Simulation summary

When S at the Σ5 (001) twist grain boundary in fcc Rh (1 solute atom per 0.72 nm²) is calculated with GGA-PBEsol (remark: only its sign in r2SCAN was checked against measurements), the effect of solute on work of separation, per solute atom, Rice-Wang (positive = cohesion-enhancing, negative = embrittling), without solute rearrangement to other surface sites is -1.93 eV.